When the reaction Ir(MeCp)(chd)(g) + 12 HCOOH(g) → Ir(s) + 24 CO(g) + 39/2 H2(g) (chd: 1,3-cyclohexadiene) is calculated with optB88-vdW//rev-vdW-DF2 (remark: this method missed its lab check, putting depositions too far uphill), the electronic reaction energy is 26.71 eV, the reaction free energy with each gas at 1 bar (200 °C) is 1.31 eV, the reaction free energy with each gas at 1 bar (300 °C) is -2.92 eV and the reaction free energy with each gas at 1 bar (400 °C) is -7.18 eV. We ran RPBE//rev-vdW-DF2 on the reaction MoO2Cl2(g) + 4 BH3(g) → Mo(s) + 2 BH2Cl(g) + 2 BH2OH(g) + H2(g) (remark: this method missed its lab check, putting depositions too far uphill) and found that its electronic reaction energy is -3.63 eV, its reaction free energy with each gas at 1 bar (200 °C) is -3.38 eV, its reaction free energy with each gas at 1 bar (300 °C) is -3.37 eV and its reaction free energy with each gas at 1 bar (400 °C) is -3.36 eV. We ran rev-vdW-DF2 on the reaction RuCp2(g) + CH3OH(g) → Ru(s) + 2 CpH(g) + HCHO(g) (remark: this method missed its lab check, putting depositions too far uphill) and found that its electronic reaction energy is 1.19 eV, its reaction free energy with each gas at 1 bar (200 °C) is 0.16 eV, its reaction free energy with each gas at 1 bar (300 °C) is -0.03 eV and its reaction free energy with each gas at 1 bar (400 °C) is -0.21 eV. When the reaction Rh(acac)3(g) + 9 (CH3)2NNH2(g) → Rh(s) + 9 CH3NCH2(g) + 9 HCN(g) + 6 CO(g) + 39/2 H2(g) (acac: acetylacetonate) is calculated with RPBE//rev-vdW-DF2 (remark: this method missed its lab check, putting depositions too far uphill), the electronic reaction energy is 20.12 eV, the reaction free energy with each gas at 1 bar (200 °C) is -8.91 eV, the reaction free energy with each gas at 1 bar (300 °C) is -13.76 eV and the reaction free energy with each gas at 1 bar (400 °C) is -18.65 eV.